hexagonal Y10In3As3 (space group P-62m, hexagonal) by DFT (r2SCAN) => enthalpy of formation -0.9 eV per atom
trigonal CsInMo2O8 (space group P-3m1, trigonal) by DFT (r2SCAN) => Mo 4d PDOS per atom integrated over occupied states 3.4, barycentre of the filled part of the Mo 4d band referenced to the valence band edge Ev -3.21 eV, O 2p PDOS per atom integrated over occupied states 4.8, barycentre of the filled part of the O 2p band referenced to the valence band edge Ev -1.56 eV
Rb3GaO3 (space group C2/m) by DFT (r2SCAN) => compression modulus 40 GPa
La2Pd5Si2 (space group P4/mmm) by DFT (r2SCAN) => enthalpy of formation -0.9 eV per atom
NbPt2Cu (space group P4/mmm) by DFT (r2SCAN) => Pt–Cu nearest-neighbor distance 2.66 angstrom, Nb–Pt nearest-neighbor distance 2.79 angstrom
Mg14TiVO16 (space group Pmmm) by r²SCAN+U => elastic stiffness constant C11 325 GPa, elastic stiffness constant C12 88.5 GPa, elastic stiffness constant C13 92.2 GPa, elastic stiffness constant C22 320 GPa, elastic stiffness constant C23 88.5 GPa, elastic stiffness constant C33 325 GPa
hexagonal GeNb3Se6 (space group P63/mcm, hexagonal) by DFT (r2SCAN) => Nb–Se nearest-neighbor distance 2.61 angstrom, Ge–Se nearest-neighbor distance 2.77 angstrom
Sr2CaTeO6 (space group P21/c) by DFT (r2SCAN) => elastic stiffness constant C46 5.9 GPa